* Ge dangling bond (backed by two Ge and one O) with P in place of the Ge near the interface of SiO2 on Ge(001), depth in Ge = 0.6 Å, relative to interface 1: DFT-HSE06 (remark: one site in one model; shallow levels aren't counted) stable charge across the gap of Ge 0.00 e
* interstitial H near the interface of pseudomorphic Ge on Si(001), 2.7 Å into the Si from interface 1, bonded to 1 Ge + 1 Si at charge +1, bonded to 1 Si at charge -1: TASK (remark: one site in one model; shallow levels aren't counted) stable charge across the gap of Ge -1 e
* a Ge dangling bond (backed by three Ge) near the interface of HfO2 on Ge(001), 0.6 Å into the Ge from interface 2, the lower (001) face of Ge against HfO2: DFT-HSE06 (remark: one site in one model; shallow levels aren't counted) stable charge across the gap of Ge -1 e
* a Ge dangling bond (backed by two Ge and one O) with P in place of the Ge near the interface of Al2O3 on Ge(001), 0.2 Å into the Ge from interface 2, the lower (001) face of Ge against Al2O3: DFT-r2SCAN (remark: one site in one model; shallow levels aren't counted) stable charge across the gap of Ge 0.00 e
* Ge dangling bond (backed by two O and one Ge) with added H near the interface of GeO2 on Ge(001) (model 2), in the amorphous GeO2, 1.2 Å away from interface 1: DFT-r2SCAN (remark: one site in one model; shallow levels aren't counted; a lower structure may be missing) stable charge across the gap of Ge 0.00 e